Crystal & System & Functional & Remark & Result \\
\hline
unpassivated silicon (100) in the p(2×2) tilted-dimer structure & surface Si atom (bonded to 3 Si, and to O of the adsorbate; 0.4 Å below the adsorbate-free surface's top heavy atom) beside intact adsorbed acetic acid, surface coverage 0.85 nm⁻² & HSE06 ΔSCF on r2SCAN+rVV10 geometries & - & EB(Si 2p3/2) (adsorbate-free surface E_vac = 0, calibrated to one experimental line) 104.69 eV; ΔBE(Si 2p3/2) vs. the substrate peak 0.40 eV \\
bare NiAl(110) surface & Si atom (in Cl5Si2; bonded to 2 Cl and Si, and to Ni of the surface) of reacted Si2Cl6 (split into Cl5Si2 (on Ni) and Cl (on Al and Ni)), surface coverage 1.08 nm⁻² & PBEsol ΔSCF on r2SCAN+rVV10 geometries & its lab check passed, but had no case like this; other products may be lower & binding energy Eb of the silicon 2p3/2 level with respect to the Fermi energy after calibration to one experimental line 101.01 eV \\